Computed values

Q: What does r²SCAN+rVV10 give for orthorhombic Y$_3$Sb$_2$Se (Immm)?
A: The shear modulus of elasticity is 44.5 GPa, the elastic modulus is 110 GPa, the Poisson ratio (ν) is 0.24, the calculated density is 5.91 g/cc, the hydrostatic bulk modulus is 71.0 GPa and the A$_U$ is 1.1.

Task: estimate the r2SCAN result for cubic Nb$_6$AlSn (Pm$\bar{3}$).
Answer: real part of the relative permittivity at 633 nm 0.31 and imaginary part of the dielectric function at 633 nm 27

Task: estimate the r2SCAN result for cubic KCdF$_3$ (Pm$\bar{3}$m).
Answer: dE_g/dP 6.7 meV/GPa, calculated change in band gap per unit volumetric strain -0.44 eV, calculated a$_V$ (lowest direct gap) -6.79 eV and hydrostatic bulk modulus 65.8 GPa

Q: What does r²SCAN+rVV10 give for K2GaAlSe4 (I-4)?
A: The calculated band gap is 2.79 eV.

Q: What does r2SCAN give for ScPd4Al3 (R-3m)?
A: The shear modulus of elasticity is 44.7 GPa, the elastic modulus is 122 GPa, the Poisson ratio (ν) is 0.36, the calculated density is 7.58 g/cc, the hydrostatic bulk modulus is 149 GPa and the A$_U$ is 1.3.

Q: What does r2SCAN give for monoclinic NbPd$_8$Cu$_2$ (C2/m)?
A: The ρλ figure of merit along the worst transport axis is 23.6 ×10⁻¹⁶ Ω m².

Q: What does r2SCAN give for La2Cu4Zn3In (P-4m2)?
A: The plasma frequency ω$_p$ is 3.98 eV, the v$_F$,rms is 4.33 ×10⁵ m/s, the λ × ρ$_0$ is 14.7 ×10⁻¹⁶ Ω m², the minimum plasma energy ħω_p is 3.29 eV, the maximum plasma energy ħω_p is 4.28 eV and the product of bulk resistivity and mean free path (ρ$_{0λ}$) along the optimal axis is 12.3 ×10⁻¹⁶ Ω m².

Task: estimate the r2SCAN result for ScOF (Pnma).
Answer: conduction-band effective mass 2.80 mₑ

Q: What does r²SCAN+rVV10 give for orthorhombic Cs$_2$Ag$_2$TiSe$_4$ (C222)?
A: The convex hull distance ΔE$_{hull}$ is 0.0 meV/atom, the cohesive energy per atom is 3.73 eV/atom and the calculated density is 5.19 g/cc.

Q: What does r2SCAN give for tetragonal LiBa$_2$AgO$_4$ (P4/mmm)?
A: The conduction-band effective mass is 1.10 mₑ.

Q: What does r2SCAN give for AcFePdH6 (P-6m2)?
A: The net magnetic moment μ is 0.00 μ_B/atom.

Task: estimate the r2SCAN result for monoclinic Ca$_2$RhZrO$_6$ (P2$_1$/c).
Answer: magnetic polarization J 0.096 T

Task: estimate the HSE06 result for monoclinic HgFeBrF$_4$ (C2/m).
Answer: largest sphere-integrated Fe moment magnitude 3.93 μ_B and largest sphere-integrated F moment magnitude 0.16 μ_B

Task: estimate the r2SCAN result for cubic Co$_{21}$Ga$_2$B$_6$ (Fm$\bar{3}$m).
Answer: magnetic polarization J 1.08 T and electron spin polarisation at ε$_F$ -59 %

Q: What does r²SCAN+rVV10 give for triclinic C$_{14}$H$_{11}$LiO$_4$ (P$\bar{1}$)?
A: The H–O nearest-neighbor distance is 1.01 Å, the H–C nearest-neighbor distance is 1.08 Å, the C–O nearest-neighbor distance is 1.23 Å, the first-neighbor distance r(C–C) is 1.38 Å and the Li–O nearest-neighbor distance is 1.90 Å.

Q: What does r2SCAN give for monoclinic Cr$_2$HfS$_4$ (C2/m)?
A: The μ_Cr is 3.14 μ_B and the μ_Hf is 0.18 μ_B.

Q: What does r²SCAN+rVV10 give for monoclinic K$_2$ScPuTe$_4$ (P2/m)?
A: The ΔE$_f$ is -1.46 eV/atom.

Q: What does r2SCAN give for Yb2C3 (I-43d)?
A: The density of states at the Fermi level is 0.52 per eV per atom.

Q: What does r²SCAN+rVV10 give for trigonal KLiPtCl$_6$ (P312)?
A: The conduction-band effective mass parallel to the ab plane is 7.5 mₑ and the m$_e$*[001] is 4.4 mₑ.

Task: estimate the r2SCAN result for hexagonal TiNi$_4$Rh (P6/mmm).
Answer: first-neighbor distance r(Ni–Ni) 2.34 Å and Ti–Rh nearest-neighbor distance 2.49 Å

Q: What does r²SCAN+rVV10 give for monoclinic Rb$_2$Sc$_2$ZrTe$_6$ (C2/m)?
A: The electron effective mass along the b axis is 0.51 mₑ, the electron effective mass along a is 0.53 mₑ and the electron effective mass perpendicular to the ab plane is 2.2 mₑ.

Q: What does r²SCAN+rVV10 give for orthorhombic SrInAlS$_4$ (Cmcm)?
A: The electric field gradient (EFG) V$_{zz}$ at strontium nuclei is 4.29 ×10²¹ V/m², the η of the EFG at Sr is 1, the magnitude of C$_Q$(Sr) is 31.7 MHz, the highest-frequency Sr NQR line is 4.83 MHz, the electric field gradient (EFG) V$_{zz}$ at indium nuclei is 7.39 ×10²¹ V/m² and the η of the EFG at In is 0.67.

Task: estimate the HSE06 result for K4ScPu3S8 (R-3m).
Answer: calculated band gap 2.14 eV

Task: estimate the r2SCAN result for Zr2Ni2AlBi (I-42d).
Answer: electric field gradient (EFG) V$_{zz}$ at zirconium nuclei -3.95 ×10²¹ V/m², η of the EFG at Zr 0.96, magnitude of C$_Q$(Zr) 16.8 MHz, highest-frequency Zr NQR line 4.47 MHz, electric field gradient (EFG) V$_{zz}$ at nickel nuclei -4.87 ×10²¹ V/m² and η of the EFG at Ni 0.92